DFT results

Zn(C₂H₅)₂Cl(a) → Zn(C₂H₅)Cl(a) + C₂H₅(a) on the ruthenium (0001) surface / rev-vdW-DF2 (remark: a reactant or product has no intact minimum; further bonds break past the saddle) / Zn–C distance in the transition state, breaking bond: 2.36 Å / abs(ν_imag) at the TS, rigid slab: 72 cm^-1 / net atomic Bader charges summed over the adsorbate in the transition state: -0.39 e / zero-point energy contribution to the forward activation barrier: 0.00 eV